DFT results

Within HSE06, the (010) facet of orthorhombic ZrMoGe (zirconium molybdenum germanide) [#62] (5.3 Å slab) is found to have a vacuum work function of 4.0 eV.
Within PBEsol, the (001) facet of tetragonal Mo2VO6 (molybdenum vanadium oxide) [#136] (8.3 Å slab) is found to have a vacuum work function of 4.0 eV.
A (110) thin film of intermetallic BaCd (~9 Å thick, outermost Ba replaced by Y) was studied in r2SCAN, where its vacuum work function equals 3.4 eV.
Within PBEsol, the tetragonal intermetallic Ag3Cu2(110) surface [#139] (4.0 Å slab) is found to have a vacuum work function of 4.6 eV.
Within PBEsol, the orthorhombic intermetallic LaRh2Zn5(010) surface [#71] (11.2 Å slab) is found to have a vacuum work function of 4.0 eV.
The (110) surface of Sc8RuCu2 [C2/m] (4.5 Å film) was studied in rev-vdW-DF2, where its vacuum work function equals 3.1 eV.
A neutral Br vacancy in a sheet of RhPoBr (36-atom cell) was studied in LDA (remark: doubtful), where its vacuum work function equals 4.5 eV.
Within PBEsol, the tetragonal intermetallic RuRh3(100) surface [#139] (3.8 Å slab) is found to have a vacuum work function of 5.2 eV.
Within r2SCAN, the (100) facet of tetragonal Cu3Ge (copper germanide) [#139] (3.7 Å slab) is found to have a vacuum work function of 4.3 eV. In the lab, Cu3Ge (ε1, orthorhombic, Pmmn) shows a work function of 4.47 eV (film, epitaxial on c-plane sapphire, average, calibrated against HOPG, KPFM).
the tetragonal intermetallic Ni3AgAl4(110) surface [#123] (6.1 Å slab) was studied in PBEsol, where its vacuum work function equals 4.8 eV.
the tetragonal La3Co2Si2N3(100) surface [#139] (5.7 Å slab) was studied in HSE06, where its vacuum work function equals 2.8 eV.
Within optB86b-vdW, the (001) facet of tetragonal U2RhC2 (uranium rhodium carbide) [#139] (12.3 Å slab) is found to have a vacuum work function of 3.3 eV.
the hexagonal intermetallic Be2Hf(11-20) surface [#191] (3.8 Å slab) was studied in r2SCAN, where its vacuum work function equals 4.2 eV.
Within LDA, the orthorhombic intermetallic WPd2(100) surface [#71] (5.5 Å slab) is found to have a vacuum work function of 4.9 eV.
Within r2SCAN, gallium replacing tungsten in a sheet of WSeTe (12.5% Ga-doped) (remark: doubtful) is found to have a vacuum work function of 5.2 eV.
The (100) surface of CaPt2GaSi [P4/nmm] (8.3 Å film) was studied in r2SCAN+D3(BJ)-ATM, where its vacuum work function equals 4.0 eV.